When the reaction Mo((CH3)3CN)2(N(CH3)2)2* → Mo((CH3)3CN)2(CH3NCH2)(N(CH3)2)* + H* on Mo(110) precovered with 3.4 N(CH3)2 per nm² (slab area 1.75 × 10⁻¹⁴ cm² per cell) is calculated with harmonic transition-state theory on rev-vdW-DF2 (remark: this method missed its lab check on clean surfaces' barriers; the layer rearranges into a higher form than its reference, and a lower one may exist; may be too fast, as any rise to the separated fragments isn't counted), the log10 of the forward rate constant in s⁻¹ at 200 °C is -4.5, the log10 of the forward rate constant in s⁻¹ at 300 °C is -2.9, the log10 of the forward rate constant in s⁻¹ at 400 °C is -1.7 and the log₁₀ of the reaction probability per gas-surface collision at 300 °C, without blocking by the layer is -17.9.